Calculated properties

H4NF (P63mc), +0.5% biaxial strain in the (0001) plane; LDA; out-of-plane strain normal to (0001) -0.686 %
InCu₂AlO₄ (P3̄m1, trigonal), (0001) plane strained biaxially by -0.8%; PBEsol; out-of-plane strain normal to (0001) 0.400 %
Ge₉Si (R3m, rhombohedral), (0001) plane strained biaxially by +2.4%; LDA; out-of-plane strain normal to (0001) -0.961 %
Ga3Al2As4Sb (R3m), +0.8% biaxial strain in the (0001) plane; PBEsol; out-of-plane strain normal to (0001) -0.403 %
SnTiSe₄ (P3̄m1, trigonal), (0001) plane strained biaxially by +0.5%; PBE+D3(BJ); out-of-plane strain normal to (0001) -0.428 %
SnSi₃ (P3m1, trigonal), (0001) plane strained biaxially by +0.8%; PBE; out-of-plane strain normal to (0001) -0.269 %
CuCoSi₄ (R3̄m, rhombohedral), (0001) plane strained biaxially by +3%; PBEsol; out-of-plane strain normal to (0001) -2.303 %
AlSc₂InO₆ (R3, rhombohedral), (0001) plane strained biaxially by +1.5%; LDA; out-of-plane strain normal to (0001) -1.345 %
TaGaCGe (P3m1, trigonal), (0001) plane strained biaxially by -1%; PBE; out-of-plane strain normal to (0001) 0.631 %
AlGaIn₂O₆ (R3, rhombohedral), (0001) plane strained biaxially by +0.8%; PBE; out-of-plane strain normal to (0001) -0.608 %
NiCo₃Ge₄ (R3, rhombohedral), (0001) plane strained biaxially by +1.6%; PBEsol; out-of-plane strain normal to (0001) -1.167 %
CdCl2-type nickel chloride (R3̄m, rhombohedral), (0001) plane strained biaxially by +1%; r2SCAN+rVV10; out-of-plane strain normal to (0001) -0.640 %